First-principles data

r2SCAN ΔSCF on r2SCAN+rVV10 geometries run on clean Ge(100)-p(2×2) with buckled dimers, Ge atom (in Cl2Ge; bonded to 2 Cl, and to Ge of the surface) of reacted GeCl4 (split into Cl2Ge (on Ge) and 2 × Cl (on Ge)), adsorbate coverage of 0.78 per nm² (remark: its lab check passed, but had no case like this; a 3p hole stands in for the 3d one; other products may be lower; less sure, as electrons probably drifted into a level that the hole pulls down) finished: core-level Ge 3d5/2 binding energy (from the vacuum level of the adsorbate-free surface, calibrated to one measured line) = 35.27 eV, core-level Ge 3d5/2 binding-energy shift (relative to the substrate's own line) = 1.47 eV, final-state (screening) part of the Ge 3d5/2 shift (relative to the substrate's own line) = 0.57 eV